a-InGaZnO₄ (cooling rate 270 K/ps), In atom (bonded to 4 O; 3.61 Å from the defect) at an O vacancy holding one H (charge +1; as H on metal; the missing O was bonded to 2 In and 2 Zn; nearest metals Zn at 2.0 Å, Zn at 2.0 Å, In at 2.1 Å, Zn at 3.2 Å and Ga at 3.3 Å) by r2SCAN (remark: not checked against measurements; a learned potential made the glass; includes a lasting rearrangement of the glass; without the cell's charged background, about 0.2 eV higher per unit of positive charge; with the core hole its sign may differ) -> initial-state In 1s core-level shift (CLS) from the mean In binding energy in the defect-free film -0.02 eV, defect-induced initial-state shift in the In 1s binding energy of the same atom -0.14 eV